Computed values

H interstitial near the interface of SiO2 and Si0.75Ge0.25(110) strained to Si (d = 0.2 Å from interface 1 into Si0.75Ge0.25, q = +1: 1 Si neighbours, q = -1: 1 Si neighbours) was studied in r²SCAN (remark: one site in one model; one charge is only metastable; its rebonding leaves an atom further out short of a bond; the same calculation in HSE06 missed its lab check), where its E_t − E_v (+1/0), Si0.75Ge0.25 equals 0.74 eV.